Calculations on an O atom (bonded to 1 In and 2 Ga; 3.35 Å from the defect) at interstitial H (charge -1; as a hydroxyl; nearest metals Ga at 2.5 Å, Ga at 2.7 Å, In at 2.7 Å, Ga at 3.3 Å and Zn at 3.3 Å) in low-density a-InGaZnO4 (ρ = 5.24 g/cm³) with DFT (r2SCAN) (remark: such values missed their lab check; a learned potential made the glass; metals trap two of the electrons, and in HSE06 such forms are almost never as stable as charge +1; includes a lasting rearrangement of the glass) yield an electric quadrupole coupling constant C_Q of the O-17 nucleus of 4.79 MHz and an EFG asymmetry parameter η of 0.22.